When the reaction Si-O-H* + SiMe3(NMe2) → Si-O-SiMe3* + HNMe2 (next cycle's ligand exchange; following O-H* + SiCl4 → O-SiCl3* + HCl and then O-SiCl3* + H2O → O-SiCl2(OH)* + HCl and then O-SiCl2(OH)* + H2O → O-SiCl(OH)2* + HCl and then O-SiCl(OH)2* + H2O → O-Si(OH)3* + HCl; the grafted Si is bonded to one O of the surface) on SiO2(101) (α-cristobalite, 4.9 single silanols/nm²) (lateral cell size 1.63 nm²) is calculated with HSE06-D3(BJ)//r²SCAN+rVV10, the computed gap of the thin slab with its surface states (before the step) is 7.65 eV, the highest occupied level of the slab (before the step, relative to vacuum) is -8.90 eV, the lowest unoccupied level of the slab (before the step, relative to vacuum) is -1.25 eV, the computed gap of the thin slab with its surface states (at the transition state) is 5.78 eV, the computed gap of the thin slab with its surface states (after the step, with any gaseous product gone) is 6.49 eV and the highest occupied level of the slab (after the step, with any gaseous product gone, relative to vacuum) is -7.89 eV.